Q: What does r²SCAN+rVV10 give for Cd₂HgSeTe₂ (No. 36)?
A: The mass per unit volume is 6.45 g/cc, the formation energy with respect to competing phases is 35 meV per atom and the E_coh per atom is 2.27 eV per atom.